Simulation summary

| Compound | Space group | Case | Theory | Remark | Unstable stacking fault energy γ_usf with in-plane relaxation also allowed [mJ/m²] |
|---|---|---|---|---|---|
| ZnS | No. 216 | slip by 1/2[1-10] on the (111) plane, shuffle set, normal strain of −3% (negative = compressive), energies as enthalpies at that constant normal stress | PBEsol on r2SCAN geometries | not checked against measurements | 752 |